Simulation summary

Formula & Symmetry & System & Method & Remark & Result & measured \\
\hline
ScCuIn & P31m & - & HSE & - & density of states within about 0.4 eV of the Fermi level 0.340 states/eV per atom & - \\
CdTe & - & Cd-site Ta (TaCd), 1 out of 16 & mTASK & doubtful: the moment doesn't fit the electron count, so bands are partly filled on this k-mesh & theoretical widest gap near the Fermi level 1.194 eV; theoretical gap between filled and empty levels 0.000 eV & undoped CdTe (β, F-43m): band gap 1.44 eV (300 K) \\
Mg2AuAg & Fm-3m & Cd substituting for Au, 1 in 16 & GGA-PBEsol & - & density of states within about 0.4 eV of the Fermi level 0.281 states/eV per atom & - \\
Rb3CrH6 & Fm-3m & (110) surface, 9.3 Å film & HISS & - & net magnetic moment 0.30 μB per atom & - \\
LaBS$_3$(100) slab & P2$_1$/m & 10.0 Å thick film & r²SCAN & - & surface energy 0.25 J/m² & - \\
CoNiCu$_2$ & P$\bar{6}$m2 & Ni-site Au (AuNi), 1 out of 9 & r²SCAN & - & density of states within about 0.4 eV of the Fermi level 0.693 states/eV per atom; spin polarisation near the Fermi level -42.28 %; net spin moment of the cell 18.87 μB; largest spin moment on one atom 1.981 μB & - \\
CoPtCu$_4$ & P$\bar{3}$m1 & - & GGA-PBEsol & - & lowest optical phonon at the zone centre (negative if imaginary) 49.36 cm⁻¹ & - \\
CaZn2Sb2 & P-3m1 & (10-11) surface, 13.6 Å film & GGA-PBEsol & - & ionization potential 3.93 eV & - \\